Calculated properties

With r2SCAN+rVV10, we obtain for the reaction MeSH → SMe* + H* (by S-H scission; MeSH = methanethiol) on amorphous Al2O3 with 7.2 OH/nm² (simulation cell cross-section 1.11 nm²) (remark: this method missed its lab check on barriers; one patch of a glass that a learned potential made; the slab has a lower form) an activation barrier (from the adsorbed state) of 0.79 eV and a transition-state energy (relative to the separated reactants) of -0.01 eV.

Calculations on diffusion of the Si vacancy along the coincidence interface of C54 TiSi2(001) with bcc Ta(110) (matched at 6:15 surface cells, rotated by 10.7°, Ta strained by 1.6% and 0.2%, with a the shortest axis and c the longest) with r2SCAN (remark: this method missed its lab check; an idealized interface) yield a segregation energy from the same defect in bulk TiSi2 (negative if bound) of -2.00 eV.

With ωB97M-V/SMD//B3LYP-D4, we obtain for the first intermediate in Si–O bond rupture by aqueous H2F3⁻ attack on a SiF3–OSi(OH)3 cluster representing SiO2 (3 further explicit waters, etchant at 1 mol/L, associative path; at this point: adduct) a Si-O Wiberg bond order (bond to the leaving group) of 0.68, an intrinsic atomic orbital charge on the central Si of 2.06 e and an intrinsic atomic orbital charge on the leaving O of -1.03 e.

With optB88-vdW//rev-vdW-DF2, we obtain for the reaction AlH2(acac)* → AlH(acac)* + H* on Ir(111) (acac: acetylacetonate) (remark: the same calculation in rev-vdW-DF2 missed its lab check) an energy of the transition state relative to the gas-phase reactant of -3.63 eV.

With r2SCAN-D4//PBE0-D3(BJ), we obtain for the gas-phase reaction AlH2(OEt) → AlH3 + MeCHO (remark: not checked against measurements; the saddle lies below the separated products) an activation enthalpy at 298 K (one step) of 135.8 kJ/mol.

Calculations on RP Ba2SnO4 (stress-free, space group I4/mmm, the ideal Ruddlesden-Popper cell's axes a ≤ b, single domain at 0 K and fixed strain) with PBEsol (remark: not checked against measurements) yield a permittivity between fields of ±1 MV/cm (along b) of 22.8, a polarization induced by 1 MV/cm (along b) of 1.93 μC/cm² and an energy density stored at 1 MV/cm (along b) of 0.95 J/cm³.

With r2SCAN+rVV10 with PBEsol's Born charges and ε∞, we obtain for TiO2 (rutile) ((101) film at 0% biaxial strain, space group P42/mnm, the ideal rutile cell's axes, single domain at 0 K and fixed strain) (remark: this method missed its lab check; undoped rutile TiO2 comes out much too soft) a permittivity between fields of ±1 MV/cm (normal to the film) of 273, a polarization induced by 1 MV/cm (normal to the film) of 24.11 μC/cm² and an energy density stored at 1 MV/cm (normal to the film) of 10.25 J/cm³.

Calculations on N-site Ge (Ge_N) in gallium nitride (GaN) (charge +1, spin 1, about C3v symmetry, nucleus: Ge with 4 Ga at 2.26 to 2.35 Å, part of the defect and with the most spin) with r2SCAN on HSE06 geometries (remark: the isotropic part lacks core polarization) yield an isotropic ⁷³Ge hyperfine coupling a of 11.9 MHz and an axial ⁷³Ge hyperfine coupling b (A∥ = a + 2b) of 13.7 MHz.

Calculations on tetragonal (P42/nmc) HfO2 with Gd on 12.5% of the cation sites, Ge on 6.25% of the cation sites and compensating vacancies on 3.12% of the O sites (stress-free, one quasi-random Hf26Gd4Ge2O62 cell) with r2SCAN+rVV10 (remark: the tetragonal cell is distorted, and is tetragonal only on average) yield a mean Born effective charge of Gd of 4.01 e, a mean Born effective charge of Hf of 5.20 e, a mean Born effective charge of Ge of 3.85 e and a mean Born effective charge of O of -2.56 e.

Calculations on gaseous Ga(OMe) with PBE0-D3(BJ) yield a Ga-O distance (centre to ligand) of 1.787 Å, an intrinsic atomic orbital charge on the central Ga of 0.44 e and a Bader charge on the central Ga of 0.69 e.

With r2SCAN, we obtain for wurtzite ZnO with Mg on 33.3% of the cation sites ((0001) film at +1% biaxial strain, one quasi-random Zn32Mg16O48 cell) (remark: the same calculation in r2SCAN+rVV10 missed its lab check) an optical permittivity perpendicular to c of 3.65 and an optical permittivity along c of 3.70.

Calculations on the gas-phase reaction VOCl3 → VOCl2 + Cl with r2SCAN-D4//PBE0-D3(BJ) yield a bond dissociation enthalpy at 298 K of 357.8 kJ/mol.

Calculations on the product complex of the gas-phase protolysis MoCp(CO)2(NO) + HCl → MoCl(CO)2(NO) + CpH (singlet state) with r2SCAN-D4//ωB97X-D3(BJ) (remark: not checked against measurements) yield an enthalpy at 298 K relative to the separated reactants of 9.1 kJ/mol.

With PBE0-D3(BJ)//ωB97X-D3(BJ), we obtain for gaseous WOBr⁻ (triplet, anion of: bromooxotungsten) (remark: the singlet is spin-contaminated, so the true gap is probably about twice this; a ground state's spin is unsure) an electronic energy of the singlet relative to the triplet of 0.27 eV.

Calculations on the reaction CH3C* + O* → CH2C* + OH* on Mo(321) with r2SCAN+rVV10//rev-vdW-DF2 (remark: not checked against measurements) yield a reaction energy (each species adsorbed separately) of 0.16 eV.

Calculations on the elementary step CCCHCC* → CHCC* + C2* on NiAl(110) with mixed Al/Ni termination with rev-vdW-DF2 (remark: this method missed its lab check) yield an activation barrier from the adsorbed reactant of 1.71 eV.